Compound & Case & Functional & Remark & Result \\
\hline
H₃O⁺-promoted acid hydrolysis of the Si–N bond at the SiF₂-NH unit of the silicon nitride model ring SiF₂NH(SiH₂NH)₂ in water & with 3 extra explicit water molecules and 1 M etchant, via an associative route & ωB97M-V/C-PCM//B3LYP-D4 & this method missed its lab check; in ωB97M-V/SMD it lies below a neighboring minimum, so is no barrier from that side & TS2 free energy referenced to the free reactants (H-transfer step, T = 25 °C) 47.4 kJ/mol; G(TS4) − G(separated reactants) for H transfer at 25 °C 26.0 kJ/mol; Gibbs energy of the sixth transition state relative to the separated reactants (2 H transfers, 25 °C) 2.3 kJ/mol \\
aqueous cleavage of the Si-C bond of Si(OH)3-CH2OH (a cluster model of a low-k film, as made or after a plasma) by acid hydrolysis with H3O⁺ & 1 M etchant, +3 explicit H2O, dissociative route & DLPNO-CCSD(T)/CBS//B3LYP-D4 plus ωB97M-V/SMD solvation & this method missed its lab check; no saddle was found, so a constrained structure stands in for it; probably too high, as the hydronium must stay beside the bond & free energy of the Si–O bond-forming/H-transfer transition state TS2 at 25 °C relative to the reactants at infinite separation 131.3 kJ/mol \\
the aqueous cleavage of the In-O bond of In(OH)2(H2O)-OIn(OH)2(H2O) (a cluster model of In2O3) by NH2OH (by its O) & 3 further explicit waters, etchant at 1 mol/L, a path on which the metal first binds the new group & r²SCAN-D4/SMD//B3LYP-D4 & this method missed its lab check; in ωB97M-V/SMD it lies below a neighboring minimum, so is no barrier from that side; includes the metal's uptake of water; the metal may hold too few waters; forms with a further bridge, which can be much lower, were left out & TS2 free energy referenced to the free reactants (H-transfer step, T = 25 °C) -58.6 kJ/mol \\
aqueous oxidation of the Si-H bond of Si(OSiH3)3-H (a cluster model of silicon's native oxide) by HO2⁻ & multistep oxidation in 1 M etchant with 3 extra explicit solvent waters & ωB97M-V/C-PCM//B3LYP-D4 & this method missed its lab check; probably too high, as this functional overestimates saddles with a long O-O bond & G_rel of TS2 (H–O formation + Si–H scission + O–O scission + H transfer, 25 °C, zero at isolated reactants) 62.4 kJ/mol \\